Calculated properties

Crystal, Symmetry, Method, Energy of formation [eV/atom]
HfRuPtGa, I-4m2, r²SCAN, -0.83
La2PtAl3, R-3m, r²SCAN, -0.78